Computed values

With HSE06 hybrid DFT, we obtain for gold substituting for zirconium in monoclinic ZrO2 (charge -2, spin 1/2, about C1 symmetry, nucleus: Zr with 7 O at 2.00 to 2.28 Å, 3.67 Å from the atom with the most spin) (remark: hardly checked against measurements for such a metal; the isotropic part lacks core polarization) a b(⁹¹Zr) (axial hf coupling, A∥ = a + 2b) of -0.89 MHz.